DFT results

| formula | case | theory | rise of the Cl (at 12.9 fs) [Å] | rise of the Cl (at 23.67 fs) [Å] | rise of the Cl (at 39.07 fs) [Å] | rise of the Cl (at 65.47 fs) [Å] | rise of the Cl (at 98.47 fs) [Å] | rise of the Cl (at 212.87 fs) [Å] |
|---|---|---|---|---|---|---|---|---|
| Si(111) with an on-top H monolayer (one per top Si) plus an additional 2.6 HCl per nm² | recoil ejection of Cl from the surface, outermost Cl coordinated to 1 Si of the surface, one run after a 3.997 eV kick straight out along the normal, lateral cell area 1.15 nm², 0 K | r2SCAN molecular dynamics | 0.59 | 1.02 | 1.52 | 2.02 | 2.50 | 3.01 |